DFT results

| Formula | Space group | System | Theory | Remark | Result |
|---|---|---|---|---|---|
| rhombohedral InSnTe | R-3m | - | r²SCAN + spin-orbit coupling | The undoped crystal's own electrons and holes change the coefficient by 10 μV/K or more up to 10¹⁸ per cm³ at 300 K, up to 10¹⁹ at 600 K and up to 10¹⁹ at 900 K, and the second set's often at heavier doping and lower temperature too. Those values, of which some even have their sign reversed, hang on the gap, and on giving electrons and holes the same relaxation time. r2SCAN usually makes a gap too narrow. HSE06 gives these bands a gap of 0.20 eV | undoped Seebeck coefficient at 300 K in the density-of-states scattering model -74 uV/K; undoped Seebeck coefficient at 600 K in the density-of-states scattering model -51 uV/K; undoped Seebeck coefficient at 900 K in the density-of-states scattering model -47 uV/K |
| rhombohedral NiGaV3Se8 | R3m | - | DFT (r2SCAN) | - | enthalpy of formation -0.8 eV/atom |
| Mg3B7O13F boracite | - | at T = 600 K | DFT (r2SCAN) | - | cutoff frequency for 50% of the phonon heat transport 100 cm⁻¹; cutoff frequency for 90% of the phonon heat transport 233 cm⁻¹ |
| B2 TiCo | Pm-3m | - | DFT (r2SCAN) | - | Ti-projected mean phonon frequency 235 cm⁻¹; Co-projected mean phonon frequency 182 cm⁻¹ |